{"formula": "Sn2LaBi3Pb2O12", "sg": "R3", "xc": "HSE06 hybrid DFT", "remark": "doubtful: it includes the strain energy of another functional's geometry", "energy of mixing from SnBi2PbO6 and SnLa2PbO6 in the R3 structure [meV/atom]": -21.35}